Computed values

At the MACE-MPA-0 (machine-learned potential) level, TaAl5 (R32) shows a ΔHf of -0.2 eV/atom.
At the DFT (PBEsol) level, Zr₄Ti₂TaBi (Amm2) shows a ΔHf of 0.0 eV/atom.
At the AM05 level, NiSi₂P₃ (Cm) (Cm ordering) shows a ΔHf of -0.2 eV/atom.
At the rev-vdW-DF2 level, HfSnPt₂Se₈ (P2/m) shows a ΔHf of -0.6 eV/atom.
According to PET-OMat-S (machine-learned potential), PdNi₂In (P4/mmm) has a ΔHf of -0.2 eV/atom.
At the PBEsol+D3(BJ) level, RbAgSiCl₆ (P312) shows a ΔHf of -1.2 eV/atom.
At the DFT (PBEsol) level, Ta₃Al₂S₆ (R32) shows a ΔHf of -0.9 eV/atom.
At the hybrid DFT (HSE06) level, KIrTe2 (R-3m) shows a ΔHf of -0.7 eV/atom.
According to DFT (r2SCAN), Sc4SiGe3 (Cm) has a ΔHf of -0.9 eV/atom.
According to DFT (r2SCAN), YHf₄Mn₅ (P4/mmm) (remark: doubtful: it includes the strain energy of another functional's geometry) has a ΔHf of 0.1 eV/atom.
According to optB88-vdW, Zr₅MoSi₄ (P4/m) (remark: doubtful: it includes the strain energy of another functional's geometry) has a ΔHf of -0.8 eV/atom.
At the DFT (r2SCAN) level, BeMg2Te2Se (Cm) shows a ΔHf of -0.9 eV/atom.
At the revTPSS level, RbKInSb (P6̄m2) (remark: doubtful: it includes the strain energy of another functional's geometry) shows a ΔHf of -0.2 eV/atom.
At the DFT (PBEsol) level, Ga₅Al₂Sb₇ (I4̄m2) shows a ΔHf of -0.1 eV/atom.
At the PET-OMat-S (machine-learned potential) level, Ti₄CoAl₃ (Cm) shows a ΔHf of -0.3 eV/atom.
At the DFT-LDA level, ZrSnPt₂Se₈ (P1) (remark: doubtful: it includes the strain energy of another functional's geometry) shows a ΔHf of -0.6 eV/atom.
According to PET-OMat-S+D3(BJ) (machine-learned potential), La2SnN2Se2 (I4/mmm) has a ΔHf of -1.3 eV/atom.
At the DFT-LDA level, CuAl2S3I (Cm) shows a ΔHf of -1.0 eV/atom.
According to DFT (PBEsol), Zn₃Sn₃S₄Se₂ (C2/m) has a ΔHf of -0.4 eV/atom.
According to DFT (PBEsol), Al₈PAs₃Sb₄ (C2) has a ΔHf of -0.3 eV/atom.
According to DFT (PBEsol), Ru₄CoAl₃ (P4/mmm) (remark: not the ground state) has a ΔHf of -0.4 eV/atom.
At the PET-OMAD-S (machine-learned potential) level, SbTeSe₄ (C2/c) (remark: doubtful: it includes the strain energy of another functional's geometry) shows a ΔHf of -0.1 eV/atom.
According to DFT (PBEsol), nickel diphosphate (C2/m) has a ΔHf of -1.7 eV/atom.
As measured, PuAl2 (Fd-3m) has a formation enthalpy of -140 kJ/mol. At the MS1 level, PuAl2 (Cmmm) (remark: doubtful: it includes the strain energy of another functional's geometry) shows a ΔHf of -0.5 eV/atom.